DFT results

compound, space group, case, measured, functional, remark, result
hexagonal HfN, P63/mmc, "(10-10) face, film 13.5 angstroms in thickness", "bulk HfN (Fm-3m): band gap 0 eV (a metal, no gap)", HISS, -, calculated energy band gap 0.00 eV
orthorhombic LaLu2AlO6, Pmn21, -, -, mBEEF, doubtful: it includes the strain energy of another functional's geometry, E_form -3.48 eV/atom
C15 TaCr2, -, "zirconium on the chromium site, site fraction 1/16", -, TM, -, density of states within about 0.4 eV of the Fermi energy 0.919 states/eV per atom
orthorhombic Sc3Ga2N5, Immm, "(010) face, film 6.7 angstroms in thickness", -, r2SCAN+D3(BJ), -, VBM depth below vacuum 4.20 eV
monoclinic GdCuS2, P21/c, "(110) face, film 9.3 angstroms in thickness", -, HSE12s, -, magnetic moment 1.75 Bohr magnetons per atom
triclinic PbCdSeTe, P1, "aluminum on the lead site (next to 3 Se), site fraction 1/9", -, HSE, -, calculated largest spacing between adjacent energy levels near the Fermi level 1.028 eV; calculated energy of the lowest unoccupied state relative to the highest occupied state 0.000 eV
orthorhombic Sc2AsPO8, Amm2, -, -, revTPSS, doubtful, hole eff. mass (directional harmonic avg.) 3.786 m0
trigonal PdNiSn2, P-3m1, "(10-10) face, film 13.9 angstroms in thickness", -, r²SCAN, -, density of states within about 0.2 eV of the Fermi energy 0.494 states/eV per atom
triclinic In5AlAs4Sb2, P1, "neutral vacancy on the arsenic sublattice (site 1 of 4), supercell of 24 atoms", -, HSE, -, calculated energy of the lowest unoccupied state relative to the highest occupied state 0.000 eV
tetragonal LiCaUF8, I-4, "neutral interstitial helium, 33 atoms per supercell, pure elements as reference", -, GGA-PBEsol, -, defect formation energy 0.41 eV
triclinic Ga4Al2PAs5, P1, "neutral interstitial hydrogen, supercell of 24 atoms", -, HSE, -, calculated largest spacing between adjacent energy levels near the Fermi level 1.314 eV; calculated energy of the lowest unoccupied state relative to the highest occupied state 0.000 eV
orthorhombic V3Cr5, Cmmm, "niobium on the vanadium site (site 1 of 2), site fraction 1/12", -, HSE, -, density of states within about 0.4 eV of the Fermi energy 0.551 states/eV per atom
rhombohedral In2Te3, R-3c, -, In2Te3 (F-43m): formation enthalpy -45.8 kcal/mol (298 K), BLYP, doubtful: it includes the strain energy of another functional's geometry, E_form -0.17 eV/atom
In6GaAs3Sb4, P1, "P substituting for As (next to 1 Ga and 3 In), 1 in 6", -, DFT-LDA, doubtful: it includes the strain energy of another functional's geometry, substitutional energy 0.11 eV
Hf2Nb2CN2, C2, "P substituting for C, 1 in 5", -, GGA-PBEsol, doubtful: it relaxed to a cell whose proportions differ from the given one's by over 8%, density of states within about 0.4 eV of the Fermi energy 0.429 states/eV per atom
SrCa3Cu4, P3m1, -, -, HSE, -, density of states within about 0.2 eV of the Fermi energy 0.485 states/eV per atom